bare Cu(110), HfCl4 adsorbed on a full inhibitor layer of (dimethylamino)trimethylsilane (bound by SiMe3(NMe2) → SiC5H14N* + ½ H2; 1.9 per nm²), less one molecule per cell,, 1.08 nm² cell | optB88-vdW//r²SCAN+rVV10 (remark: not checked against measurements; the inhibitors move aside, over an unknown barrier) | molecular adsorption energy (negative if bound) -1.85 eV
clean W(110), reaction Al(iBu)3 → C12H26Al* + H* (by C-H scission; Al(iBu)3 = triisobutylaluminium) at a full inhibitor layer of butanethiol (bound by BuSH → C4H9S* + ½ H2; 6.1 per nm²), 1.48 nm² cell | r²SCAN+rVV10 (remark: not checked against measurements; from a constrained structure, not a true saddle) | transition-state energy (relative to the separated reactants) 4.27 eV | activation barrier (from the adsorbed state) 4.81 eV | shift of the transition-state energy by the inhibitor (inhibited less uninhibited surface, each at its best site) 6.96 eV
clean Ru(0001), reaction [C7H8N]* + Ru(tmm)(CO)3 → [C7H8N]Ru(tmm)(CO)2* + CO (Ru(tmm)(CO)3 = tricarbonyl(trimethylenemethane)ruthenium) at a full inhibitor layer of p-toluidine (bound by toluidine → C7H8N* + ½ H2; 1.9 per nm²), 1.57 nm² cell | r²SCAN+rVV10 (remark: an unconfirmed saddle) | Bader charge of the reacting N atom at the transition state -1.13 e | Bader charge of the reacting Ru atom at the transition state 0.87 e | Bader charge of the reacting C atom at the transition state 1.07 e
chlorine-passivated Si₀.₅Ge₀.₅(100)-(2×1) surface with a single Cl on every dimer atom, SiCl4 adsorbed, 1.22 nm² cell, gas at 10 Pa | transition-state theory on HSE06-D3(BJ)//r²SCAN+rVV10 (remark: not checked against measurements; one random arrangement of the alloy) | log10 of the equilibrium fractional coverage by the intact molecule, ignoring reactions (250 °C) -9.0
bare TiN(100) surface, (1,3-cyclohexadiene)(p-cymene)ruthenium adsorbed on a full inhibitor layer of acetic acid (bound by AcOH → C2H3O2* + ½ H2; 5.6 per nm²), 1.78 nm² cell | transition-state theory on optB88-vdW//r²SCAN+rVV10 (remark: not checked against measurements; with estimated vibrations) | log10 of the rate constant of molecular desorption in s⁻¹ (150 °C) 10.4 | log10 of the rate constant of molecular desorption in s⁻¹ (250 °C) 12.0
clean c-TaN(100), distorted, reaction Ru(acac)3 → Ru(acac)2* + acac* (Ru(acac)3 = tris(acetylacetonato)ruthenium), 1.54 nm² cell, gas at 10 Pa | transition-state theory on optB88-vdW//r²SCAN+rVV10 (remark: r2SCAN+rVV10 missed its lab check on sticking probabilities; crowded by its periodic images; from a constrained structure, not a true saddle; its electronic state is in doubt; the adsorbed molecule has a nearly broken bond; the ideal slab's distortion is peculiar to this cell; with estimated vibrations) | Arrhenius activation energy of the reaction from the adsorbed state (250 °C) 0.56 eV | log10 of the rate constant of the reaction from the adsorbed state in s⁻¹ (250 °C) 6.6
amorphous SiO₂ surface with an OH density of 4.1 nm⁻², reaction O-H* + Ta(NtBu)(NMe2)3 → O-Ta(NHtBu)(NMe2)3* (Ta(NtBu)(NMe2)3 = (tert-butylimido)tris(dimethylamido)tantalum) at a full inhibitor layer of (dimethylamino)trimethylsilane (bound by SiMe3(NMe2) + H* → SiC3H9* + C2H7N; 2.8 per nm²), less one molecule per cell,, 1.45 nm² cell, gas at 10 Pa | transition-state theory on ωB97M-V//r²SCAN+rVV10 (remark: not checked against measurements; one patch of a glass that a learned potential made; the product can fall back, so it assumes a further step that takes 1 s; the slab has a lower form; with estimated vibrations) | log10 of the net rate per site in s⁻¹, ignoring competing reactions (150 °C) -1.3 | log10 of the net rate per site in s⁻¹, ignoring competing reactions (250 °C) -4.4 | log10 of the net rate per site in s⁻¹, ignoring competing reactions (350 °C) -6.4
amorphous HfO₂ surface with an OH density of 6.7 nm⁻², reaction O-H* + ZnEt2 → O-ZnEt* + C2H6 (ZnEt2 = diethylzinc) at a full inhibitor layer of butanethiol (bound by BuSH + OH* → C4H9S* + H2O; 3.3 per nm²), less one molecule per cell,, 1.19 nm² cell | r²SCAN+rVV10 (remark: one patch of a glass that a learned potential made) | reacting H-C distance at the transition state 1.44 Å | reacting Zn-O distance at the transition state 2.54 Å | reacting O-H distance at the transition state 1.22 Å | reacting Zn-C distance at the transition state 2.15 Å
β-phase Si₃N₄(0001) covered by 6.0 OH and 6.0 NH per nm², reaction N-H* + Mo(PhEt)2 → N-Mo(PhEt)(PhEt·H)* (Mo(PhEt)2 = bis(ethylbenzene)molybdenum), 1.50 nm² cell | optB88-vdW//r²SCAN+rVV10 (remark: not checked against measurements; a structure isn't fully relaxed; the path runs on past a lower product; the slab has a lower form) | reaction energy (from the separated reactants to the adsorbed products) 3.38 eV
(0001) facet of wurtzite-type ZnO bearing 5.6 bridging hydroxyl (OH) groups per square nanometer, reaction Hf(NEtMe)4 → Hf(NEtMe)3* + NEtMe* (with further changes of bonds; Hf(NEtMe)4 = tetrakis(ethylmethylamido)hafnium), 1.08 nm² cell | HSE06-D3(BJ)//r²SCAN+rVV10 (remark: r2SCAN+rVV10 missed its lab check on barriers; crowded by its periodic images; the polar slab has an unscreened field) | transition-state energy (relative to the separated reactants) -2.71 eV
Mo(110)-(2×1)-O (0.5 ML, threefold hollow sites), reaction [C6H6N]* + MoO2Cl2 → Cl* + [C6H6N]MoO2Cl at a full inhibitor layer of aniline (bound by aniline → C6H6N* + ½ H2; 3.9 per nm²), 1.82 nm² cell, gas at 10 Pa | transition-state theory on rev-vdW-DF2//r²SCAN+rVV10 (remark: not checked against measurements; from a constrained structure, not a true saddle; with estimated vibrations) | Arrhenius activation energy of the reaction from the adsorbed state (400 °C) 1.55 eV | log10 of the rate constant of the reaction from the adsorbed state in s⁻¹ (400 °C) -0.6 | log10 of the reverse rate constant in s⁻¹ (400 °C) 2.9 | log10 of the reaction probability per collision (400 °C) -14.7
clean Pt(111), reaction C6H15O3Si* + H2O → Si(nPr)(OMe)3 + OH* at a full inhibitor layer of trimethoxy(propyl)silane (bound by Si(nPr)(OMe)3 → SiC6H15O3* + ½ H2; 1.8 per nm²), 1.67 nm² cell | rev-vdW-DF2//r²SCAN+rVV10 (remark: r2SCAN+rVV10 missed its lab check on layers' densities and losses) | activation barrier (from the adsorbed state) 1.61 eV | transition-state energy (relative to the separated reactants) 1.14 eV | reaction energy (from the separated reactants to the adsorbed products) 0.31 eV | reaction energy (from the separated reactants to the separated products) 1.39 eV | desorption energy of the gaseous product 1.08 eV
clean Co(0001), dicarbonyl(cyclopentadienyl)cobalt adsorbed on a full inhibitor layer of butanethiol (bound by BuSH → C4H9S* + ½ H2; 6.1 per nm²), less one molecule per cell,, 1.47 nm² cell | r²SCAN+rVV10 (remark: not checked against measurements) | molecular adsorption energy (negative if bound) -0.46 eV
wurtzite CoO(0001) with 5.7 bridging OH per nm² (a model of cobalt's native oxide), reaction [C4H9O3P]H* + MoCl5 → [C4H9O3P]MoCl4* + HCl at a full inhibitor layer of butylphosphonic acid (bound by BuPO3H2 → PC4H10O3* + H*; 2.8 per nm²), 1.40 nm² cell, gas at 10 Pa | transition-state theory on HSE06-D3(BJ)//r²SCAN+rVV10 (remark: not checked against measurements; a chelated product may be lower; an unconfirmed saddle; its electronic state is in doubt; with estimated vibrations) | log10 of the reverse rate constant in s⁻¹ (400 °C) 12.5
amorphous Al₂O₃ surface with an OH density of 7.2 nm⁻², reaction Ru(dmpd)2 → Ru(dmpd)* + dmpd* (Ru(dmpd)2 = bis(2,4-dimethylpentadienyl)ruthenium), 2.22 nm² cell, gas at 10 Pa | transition-state theory on rev-vdW-DF2//r²SCAN+rVV10 (remark: this method missed its lab check on sticking probabilities; a higher saddle may lie on the way; an approximate top, which may be no true saddle; one patch of a glass that a learned potential made; other bonds change too; the product can fall back, so it assumes a further step that takes 1 s; the slab has a lower form; with estimated vibrations) | log10 of the net rate per site in s⁻¹, ignoring competing reactions (150 °C) -32.0 | log10 of the net rate per site in s⁻¹, ignoring competing reactions (250 °C) -28.7 | log10 of the net rate per site in s⁻¹, ignoring competing reactions (350 °C) -26.5 | log10 of the net rate per site in s⁻¹, ignoring competing reactions (450 °C) -25.0